{"compound": "Si5O9(C2O4)", "space_group": "C2", "method": "r2SCAN+rVV10", "volume per atom [Å³/atom]": 21.7}